Task: estimate the r²SCAN+rVV10//rev-vdW-DF2 result for the decomposition of chemisorbed or physisorbed CH2NH to surface-bound CH2N and H on Al/Rh-terminated RhAl(110) (remark: the same calculation in rev-vdW-DF2 missed its lab check).
Answer: transition-state energy relative to the adsorbed reactant 0.83 eV and transition-state level on the energy profile, with the gas-phase reactant as zero -0.70 eV

Task: estimate the transition-state theory on r²SCAN+rVV10 result for the reaction NH2* + H* → NH3(g) (recombinative desorption) at two neighbouring top atoms (Ga-NH2 and Ga-H) on biaxially strained (−3.0%) GaN(0001) with H termination outside the reaction site (H coverage of 3/4 monolayer, surface supercell of 0.99 nm²) (remark: this method missed its lab check on barriers; the products lie above the transition state; the surface rearranged as it relaxed).
Answer: log10 of the rate coefficient for crossing the barrier, in s⁻¹, at 700 °C 5.0, log10 of the rate coefficient for crossing the barrier, in s⁻¹, at 900 °C 6.5 and log10 of the rate coefficient for crossing the barrier, in s⁻¹, at 1100 °C 7.6

Q: What does optB88-vdW//rev-vdW-DF2 give for AlCl3 adsorbed on Al-terminated Al3Ta(110) (remark: the same calculation in rev-vdW-DF2 missed its lab check on binding energies)?
A: The ΔG_ads (harmonic approximation, 200 °C, 10 Pa) is -1.04 eV, the ΔG_ads (harmonic approximation, 300 °C, 10 Pa) is -0.78 eV and the ΔG_ads (harmonic approximation, 400 °C, 10 Pa) is -0.54 eV.

Q: What does rev-vdW-DF2 give for the reaction Ru(PhEt)* → Ru(cyclo[C(CHCH3)CHCHCHCHCH])* + H* on Ru(0001) (PhEt: ethylbenzene) (remark: this method missed its lab check)?
A: The transition-state energy relative to the adsorbed reactant is 0.78 eV.

Q: What does r²SCAN+rVV10 give for a gain peak (mostly the bend of CH bonded to two C) in the infrared difference spectrum (after less before, reacting groups only, field normal to the surface, 20 cm-1 line width) of the step O-H* + SiPh(OMe)3 → O-SiPh(OMe)2* + MeOH on amorphous SiO2 with a surface OH density of 4.1 nm⁻² (1.5 nm² surface cell) (remark: such values missed their lab check in r2SCAN+rVV10; one small patch, and a learned potential made the glass; the product may have lower forms)?
A: The harmonic vibrational wavenumber ν̃ is 1460 cm⁻¹.

Q: What does transition-state theory on optB88-vdW//r²SCAN+rVV10 give for imidazole adsorbed on amorphous HfO2 with 6.7 OH per nm² (1.19 nm² cell) (remark: not checked against measurements; one patch of a glass that a learned potential made)?
A: The Arrhenius parameter E_a of molecular desorption at 250 °C is 1.40 eV, the decadic logarithm of the molecular desorption rate constant in s⁻¹ at 150 °C is 0.9, the decadic logarithm of the molecular desorption rate constant in s⁻¹ at 250 °C is 4.1, the decadic logarithm of the molecular desorption rate constant in s⁻¹ at 350 °C is 6.2 and the decadic logarithm of the molecular desorption rate constant in s⁻¹ at 450 °C is 7.8.

Task: estimate the r²SCAN-D4/SMD//B3LYP-D4 result for the aqueous cleavage of the Si-H bond of Si(SiH3)(NH2)(OH)-H (a cluster model of silicon with nitrogen) by OH⁻ (explicit solvation by 3 further H2O, 1 mol dm⁻³ etchant, by an associative mechanism) (remark: this method missed its lab check; the change with temperature is unreliable).
Answer: lg(k/s⁻¹) per bond from Eyring theory at 80 °C and c(etchant) = 1 mol/L 5.6

Q: What does rev-vdW-DF2//r²SCAN+rVV10 give for the removal of one surface atom as H2O(g) on initially bare bixbyite In2O3(111) surface at an adsorbed HCl coverage of 6.8 nm⁻² (1.78 nm² supercell) (remark: not checked against measurements; a rebuilt layer, which a real surface needn't reach; an upper bound)?
A: The lowest removal energy found among the sites, with any ligands supplied by the surface is 0.64 eV.

Q: What does rev-vdW-DF2 give for Ru(CH3C(O)CC(CH3)O)(acac)(CO)2 adsorbed on Al-terminated RuAl(100) (acac: acetylacetonate) (remark: a bond is so stretched that an adsorbate may be little more than its pieces)?
A: The Bader charge on the adsorbate (net) is -3.45 e, the change in work function due to adsorption of one adsorbate per 1.61 nm² is -0.17 eV and the upper end of the adsorbate's harmonic vibrational spectrum is 3060 cm⁻¹.

Task: estimate the rev-vdW-DF2 result for the reaction CCHCHC* → CHCHC* + C* on Ir(111) (remark: not checked against measurements).
Answer: reaction energy relative to isolated adsorbed species, without coadsorbate interactions 0.53 eV

Task: estimate the RPBE ΔSCF on r²SCAN+rVV10 geometries result for a C atom (in C4F5; bonded to F and 2 C, and to Si of the surface) of reacted hexafluorobutadiene (split into C4F5 (on Ni and Si) and F (on Si)) on clean NiSi(010) (Pnma setting, b the shortest axis) (areal coverage of 0.89 per square nanometer) (remark: not checked against measurements; the thin slab distorts; the surface is metastable, as it has a lower form; other products may be lower).
Answer: core-level C 1s binding-energy shift (relative to C bonded to 2 C and F in gaseous C4F6, after adding the adsorbate-free surface's work function) -3.61 eV

Q: What does r²SCAN ΔSCF on HSE06 geometries give for an N atom (bonded to 1 H at 1.03 Å, 2 Si at 1.84 to 2.10 Å and 1 Ga at 2.03 Å; 3.4 Å from the defect's centre; 1.4 Å into the amorphous Si3N4 from the interface at the Ga face (0001) of GaN) at a Ga dangling bond (backed by three N) (charge -1; 0.5 Å into the GaN from the interface at the Ga face (0001) of GaN) in a stack of GaN/Si3N4 heterostructure formed on the polar surfaces of GaN (remark: atoms' shifts narrowly missed their lab check; one small model of the interface; the defect has rebonded away from its first site)?
A: The N 1s chemical shift relative to the same atom in the absence of the defect is -1.06 eV.

Task: estimate the RPBE//rev-vdW-DF2 result for CCCCC(a) → CCCC(a) + C(a), NiAl(110), Al/Ni termination.
Answer: transition-state energy relative to the adsorbed reactant 1.68 eV

Task: estimate the HISS result for Si-site Ni in beta-carborundum (total spin moment of 2 μB in the 0 charge state and 3 μB in the -1 charge state) (remark: such values missed their lab check).
Answer: structural relaxation energy of the q = 0 state from the atomic positions of the q = -1 state 0.28 eV, S (q = 0, from the q = -1 geometry) 4.0, 1D effective phonon energy ħΩ, charge 0, 0/-1 CCD 61 meV, structural relaxation energy of the q = -1 state from the atomic positions of the q = 0 state 0.29 eV, S (q = -1, from the q = 0 geometry) 4.0 and 1D effective phonon energy ħΩ, charge -1, 0/-1 CCD 63 meV

Task: estimate the DD-RSH-CAM result for Dy-site Sb in bixbyite dysprosium sesquioxide (at the 8a Wyckoff position with 6 O nearest neighbours, average distance 2.28 Å).
Answer: highest thermodynamically stable charge state 2 e and minimum stable charge state -2 e

Task: estimate the ωB97X-D3(BJ) result for gaseous TiCl (name: titanium monochloride).
Answer: Hirshfeld charge of the titanium atom 0.31 e, Hirshfeld charge of the chlorine atom -0.31 e, spin population (Hirshfeld) of the titanium atom 2.94 and spin population (Hirshfeld) of the chlorine atom 0.06

Q: What does r²SCAN ΔSCF on r²SCAN+rVV10 geometries give for a surface Ti atom (bonded to 8 Si, and to O of the adsorbate; 0.2 Å above the adsorbate-free surface's top heavy atom) beside intact adsorbed OH on bare C54-TiSi2(001) (coverage 0.64 per nm²) (remark: its lab check passed, but had no case like this; the thin slab distorts; the surface is metastable, as it has a lower form)?
A: The XPS chemical shift of Ti 2p3/2 from the substrate component is 1.11 eV, the initial-state term of ΔE_B(Ti 2p3/2) relative to the substrate line is 1.31 eV and the core-hole screening contribution to the Ti 2p3/2 BE shift relative to the substrate signal is -0.20 eV.

Task: estimate the rev-vdW-DF2 result for N in place of one Si atom 5.6 Å below the Si-terminated ZrSi2(021) surface (axes c < a < b).
Answer: perpendicular height of nitrogen measured from the outermost atoms of the clean surface -6.03 Å, off-site relaxation distance of nitrogen 0.45 Å, N–Si nearest-neighbour distance 1.92 Å, N–Zr nearest-neighbour distance 2.32 Å, N Bader charge -1.64 e and maximal displacement magnitude among host atoms 0.29 Å

Task: estimate the RPBE//PBE0-D3(BJ) result for the gas-phase reaction BH2N(C(CH3)(NCH(CH3)2))(CH(CH3)2) → CH3CH(CH3)NC(CH3)NC(CH3)CH3 + BH3 (remark: the same calculation in ωB97M-V missed its lab check on main-group barriers; the saddle lies below the separated products).
Answer: activation enthalpy at 298 K (one step) 116.1 kJ mol⁻¹

Task: estimate the scalar-relativistic PBE0 result for an isolated neutral K–Ni atom pair (state: lowest found, energy reference: free atoms) (remark: not checked against measurements).
Answer: V(r = 0.2 Å) 9991.8 eV, V(r = 0.25 Å) 6191.0 eV, V(r = 0.3 Å) 3978.5 eV, V(r = 0.35 Å) 2667.3 eV, V(r = 0.4 Å) 1868.5 eV and V(r = 0.45 Å) 1361.2 eV

Q: What does r²SCAN+rVV10 give for SiH(NMe2)3 adsorbed on hydroxylated monoclinic ZrO2(-111), with 4.5 bridging OH per nm² (associative (non-dissociative) adsorption at 0.75 nm⁻²) (remark: a bond of the surface opens)?
A: The Bader charge on the adsorbate (net, positive for electron loss) is 0.08 e and the VL shift upon adsorption is -0.67 eV.

Q: What does DFT (r2SCAN) give for S at an asymmetric GB (Σ75, misorientation angle 52.2°, planes (3 -4 0)/(2 -11 10)) in W (bcc) (lowest arrangement found, 2.66 solute atoms per nm²)?
A: The minimum S–W separation is 2.33 Å, the mean Bader charge Q_B per S impurity atom is -1.26 e and the mean volume of the Voronoi polyhedra centred on solute sulfur atoms is 14.2 Å^3.

Q: What does ωB97M-V//ωB97X-D3(BJ) (ωB97X-V for some structures) give for the addition reaction MoOCl3 + BH3 → MoH(BH2O)Cl3 in the gas phase (remark: not checked against measurements)?
A: The enthalpy change of the reaction at 298 K is -80.4 kJ mol⁻¹, the ΔG of reaction at 100 °C and 1 bar is -18.9 kJ mol⁻¹, the ΔG of reaction at 200 °C and 1 bar is -2.5 kJ mol⁻¹, the ΔG of reaction at 300 °C and 1 bar is 13.8 kJ mol⁻¹ and the ΔG of reaction at 400 °C and 1 bar is 29.9 kJ mol⁻¹.

Task: estimate the DFT (r2SCAN) result for interstitially incorporated W in amorphous Ti42Si8N50 (relaxed from the largest voids, site-averaged) (remark: this method missed its lab check; a learned potential made the glass; the glass settled further at some sites; single hops understate the barrier to diffusion).
Answer: activation energy of the lowest-barrier elementary jump 1.73 eV and solution energy at the saddle point of the lowest-barrier hop, relative to bulk W 2.81 eV

Task: estimate the DFT (r2SCAN) result for interstitial Cl in CaF2 in Fm-3m.
Answer: minimum Cl–F interatomic distance in charge state +1 1.78 Å and minimum Cl–Ca interatomic distance in charge state -1 2.55 Å

Task: estimate the RPBE//r²SCAN+rVV10 result for the reaction Al* + 3 F* + 2 NH3(g) → AlF3(NH3)2(g) at the added Al atom (originally bonded to 5 F) on AlF3/α-AlF3(01-12) with one AlF3 unit added (1.92 nm² supercell) (remark: not checked against measurements).
Answer: overall energy of reaction per atom etched -0.30 eV

Task: estimate the hybrid DFT (HSE06) result for O vacancy decorated with 2 F atoms near the amorphous Al2O3/amorphous InGaZnO4 interface (z = 0.7 Å into amorphous InGaZnO4, with z = 0 at interface 2) (remark: one site in one model; this method missed its lab check).
Answer: Fermi-contact term A_iso for O-17, atom of highest spin density, q = +1 -60.7 MHz

Q: What does DFT (r2SCAN) give for an O atom (bonded to 3 Ga; 3.07 Å from the defect) at an O vacancy holding two H (charge +2; as one H on metal and a hydroxyl; the missing O was bonded to 1 In and 2 Ga; nearest metals In at 1.8 Å, Ga at 1.8 Å, Ga at 2.7 Å, Ga at 2.9 Å and Ga at 3.5 Å) in amorphous In-Ga-O with In:Ga = 3:1 (remark: not checked against measurements; a learned potential made the glass; without the cell's charged background, about 0.2 eV higher per unit of positive charge; with the core hole its sign may differ)?
A: The initial-state O 1s core-level shift (CLS) from the mean O binding energy in the defect-free film is 0.35 eV and the initial-state contribution to the O 1s binding energy shift, referenced to the same atom with no defect present is 0.04 eV.

Q: What does RPBE on rescaled r²SCAN geometries give for a neutral Si vacancy in Ni3Si in Pm-3m (removed Si referred to the pure element) (remark: not checked against measurements)?
A: The energy of formation is 3.4 eV.

Task: estimate the ωB97M-V/SMD//B3LYP-D4 result for the Si(NHSiH3)2F-NHSiH3 + HF reaction in water (Si–N bond breaking, silicon nitride cluster model) (explicit solvation by 3 further H2O, 1 mol dm⁻³ etchant, by an associative mechanism) (remark: this method missed its lab check; in ωB97M-V/SMD it lies below a neighboring minimum, so is no barrier from that side).
Answer: Gibbs free energy of the second transition state (H transfer) relative to the separated reactants at 25 °C 28.0 kJ mol⁻¹

Q: What does rev-vdW-DF2 give for the band of the scissor of NH2 bonded to Si (4 modes per cell) at the reacting site before the step N-H* + SiMe3(NMe2) → N-SiMe2(NMe2)* + CH4 on (0001) face of beta-Si3N4 carrying 6.0 NH2 sites and 6.0 NH sites per nm² (1.5 nm² surface cell) (remark: such values missed their lab check in r2SCAN+rVV10)?
A: The mean harmonic wavenumber weighted by IR intensity is 1480 cm⁻¹.

Q: What does ωB97X-D3(BJ) give for gaseous IrCp(SMe2)⁺ (doublet, cation of: (cyclopentadienyl)(dimethyl sulfide)iridium)?
A: The vibrational zero-point energy is 4.450 eV.